Q: What does r2SCAN+rVV10 give for MgZnTeSe (space group R3m, no. 160)?
A: The band-gap shift per unit pressure is 85.1 meV/GPa, the theoretical band-gap deformation potential dE_g/d ln V is -4.31 eV, the theoretical aV (lowest direct gap) is -4.31 eV and the bulk modulus under hydrostatic loading is 50.6 GPa.

Q: What does r2SCAN + SOC give for Al2Te5 (space group I4/m, no. 87)?
A: The spin splitting of the valence band is 0.00 meV, the VB spin-splitting coefficient α is 0.00 eV Å, the CB spin splitting is 0.00 meV and the SOC-induced spin-splitting parameter α (conduction band) is 0.00 eV Å.

Q: What does DFT-r2SCAN give for Ta4CoSi (space group P4/mcc, no. 124)?
A: The tantalum electric field gradient (Vzz) is 11.5 ×10²¹ V/m², the asymmetry parameter of the electric field gradient at Ta is 0.23, the Ta quadrupolar coupling magnitude is 880 MHz, the highest pure quadrupole resonance frequency of tantalum is 188 MHz, the cobalt electric field gradient (Vzz) is 2.66 ×10²¹ V/m² and the asymmetry parameter of the electric field gradient at Co is 0.00.

Task: estimate the DFT-r2SCAN result for EuAuAs (space group P6_3/mmc, no. 194).
Answer: ε2^inter(3 eV) 12 and ε2^inter(5 eV) 7.9

Task: estimate the DFT-HSE06 result for Cd2BiI (space group I-42d, no. 122).
Answer: theoretical minimum direct energy gap 0.57 eV, bandgap calculated with spin–orbit coupling (SOC) 0.13 eV and theoretical lowest direct bandgap including spin-orbit interaction 0.13 eV

Q: What does DFT-r2SCAN give for RbPaNb2O8 (space group P-3m1)?
A: The average volume of rubidium atoms by Bader partitioning is 27.3 Å3, the average volume of protactinium atoms by Bader partitioning is 16.0 Å3, the average volume of niobium atoms by Bader partitioning is 12.4 Å3 and the average volume of oxygen atoms by Bader partitioning is 20.3 Å3.

Q: What does DFT-r2SCAN give for SrPd2AuGe (space group P4/nmm, no. 129) (remark: metallic, and in good metals electrons carry most of the heat)?
A: The ratio of bulk modulus to shear modulus is 2.32, the speed of longitudinal sound waves is 4.00 km/s, the transverse sound velocity is 2.09 km/s, the average speed of sound is 2.34 km/s, the θ_Debye is 255 K and the κL,min is 0.61 W/m·K.

Q: What does DFT-r2SCAN give for Zr2Ni9Ge (space group P4/mmm, no. 123)?
A: The L* value is 82, the CIE a* is 4, the colour coordinate b* is 3 and the C*ab is 6.

Task: estimate the DFT-r2SCAN result for Ru2RhPt (space group Pmma, no. 51).
Answer: ε2^inter(3 eV) 19 and ε2^inter(5 eV) 4.6

Task: estimate the r2SCAN+U+rVV10 result for LiFe3Cl8 (space group C2/m).
Answer: maximum spin moment within an atomic sphere 4.06 μ_B

Q: What does r2SCAN+rVV10 give for InSnIBr4 (space group C2/m)?
A: The convex hull distance ΔE_hull is 92 meV atom⁻¹, the cohesive energy Ec is 2.71 eV per atom, the density is 4.03 g/cm³ and the formation energy E_f calculated with spin–orbit coupling (SOC) is -0.771 eV per atom.

Q: What does DFT-r2SCAN give for Fe2RhCu (space group P4/mmm, no. 123)?
A: The ρ × λ (worst axis) is 8.89 ×10⁻¹⁶ Ω m² and the spin polarization of the current is 41 %.